Computed values

1. (0001) surface of β-Si₃N₄ terminated by F (6.0 nm⁻²) and NH (6.0 nm⁻²), etch step (*N)2SiF2 + H2O(g) → (*N)SiF2(OH) + *NH (H2O breaking the Si-N back bond; once the site has reacted with 1 HF; the site also has a dative bond to *NH2), 1.50 nm² cell: r2SCAN+rVV10 (remark: charges from the smooth valence density) QTAIM charge of the reacting N atom in the transition state -2.18 e, QTAIM charge of the reacting Si atom in the transition state 3.19 e, QTAIM charge of the reacting O atom in the transition state -1.41 e, QTAIM charge of the reacting H atom in the transition state 0.62 e
2. clean (100) surface of Cu, reaction NH3 → NH2* + H* (dissociative adsorption), 1.01 nm² cell: r2SCAN+rVV10 Bader charge of reacting N (TS) -1.10 e, Bader charge of reacting H (TS) 0.02 e
3. clean (0001) surface of Co, reaction NH3 → NH2* + H* (dissociative adsorption), 0.84 nm² cell: r2SCAN+rVV10 Bader charge of reacting N (TS) -1.14 e, Bader charge of reacting H (TS) 0.05 e